- surface reaction N2H4(ads) → 2 NH2(ads) on Mo(110) with C6H6 preadsorbed at a coverage of 1.1 nm⁻², lateral cell area: 1.75 nm²: r2SCAN+rVV10//rev-vdW-DF2 (remark: the same calculation in rev-vdW-DF2 missed its lab check on clean surfaces' barriers; the clean surface's cell may differ in width) energy of the transition state less that on the clean surface, both relative to the gas 0.38 eV
- surface reaction H2O(ads) → OH(ads) + H(ads) on Cp-covered Ru(0001) (1.9 Cp nm⁻²), lateral cell area: 1.59 nm²: optB88-vdW//rev-vdW-DF2 (remark: the same calculation in rev-vdW-DF2 missed its lab check on clean surfaces' barriers; the clean surface's cell may differ in width) energy of the transition state less that on the clean surface, both relative to the gas -0.08 eV
- surface reaction H2O(ads) → OH(ads) + H(ads) on Cp-covered Rh(111) (1.9 Cp nm⁻²), lateral cell area: 1.57 nm²: RPBE//rev-vdW-DF2 (remark: it binds differently on the clean surface; the clean surface's cell may differ in width) energy of the transition state less that on the clean surface, both relative to the gas -0.02 eV